Within r2SCAN, the (10-13) facet of MAX-phase GaNV2 is found to have a work function of 4.17 eV. The (10-11) facet of Sn6V6Y [P6/mmm] was studied in r2SCAN+rVV10, where its work function equals 4.48 eV. Within r2SCAN, the (110) surface of La2CuSn6 [Amm2] is found to have a work function of 3.71 eV. Within r2SCAN, the (110) surface of MnAl3 [I4/mmm] is found to have a work function of 4.35 eV. The (021) facet of CV3 [Cmcm] was studied in r2SCAN, where its work function equals 4.34 eV. Within r2SCAN, the (312) facet of DyGa4V2 [I4/mmm] is found to have a work function of 4.27 eV. Within r2SCAN, the (101) facet of Ca2In8Ir [P4/mmm] is found to have a work function of 3.63 eV. Within r2SCAN, the (110) facet of Ru2WZn [Fm-3m] is found to have a work function of 4.83 eV. Within r2SCAN, the (110) facet of Co2ZnZr3 [P4/mmm] is found to have a work function of 3.95 eV. Within r2SCAN, the (061) facet of Ni2Sc2Sn [Cmmm] (spin-paired calculation) is found to have a work function of 3.98 eV. Within r2SCAN, the (0001) facet of Pt3Zr5 [P6_3/mcm] is found to have a work function of 3.59 eV. The (10-10) facet of RhSmSn [P-62m] was studied in r2SCAN, where its work function equals 3.28 eV. Within r2SCAN+rVV10, the (221) facet of Mn3Ni5 [Cmmm] is found to have a work function of 4.80 eV. The (101) facet of GaNiSn [Pnma] (spin-paired calculation) was studied in r2SCAN, where its work function equals 4.40 eV. Within r2SCAN, the (4-3-11) facet of Ir3Sc4 [R-3] is found to have a work function of 3.12 eV. The (112) surface of MoZnAl2 [I4/mmm] was studied in r2SCAN, where its work function equals 4.46 eV. Within r2SCAN, the (10-11) facet of Co3Mn4 [R-3] is found to have a work function of 4.00 eV. Within r2SCAN, the (201) facet of GaPtTi6 [Pm-3] is found to have a work function of 4.05 eV. Within r2SCAN, the (100) facet of NiPZr2 [P2_1/m] (spin-paired calculation) is found to have a work function of 4.06 eV. The (112) facet of BeCoRe [Imma] was studied in r2SCAN, where its work function equals 4.75 eV. Within r2SCAN, the (10-11) facet of GeHfOs [P-62m] is found to have a work function of 3.97 eV. The (0001) facet of BCNa [P6_3/mmc] was studied in r2SCAN, where its work function equals 2.98 eV. The (301) facet of As4BaNi8 [I4/m] (spin-paired calculation) was studied in r2SCAN, where its work function equals 4.17 eV.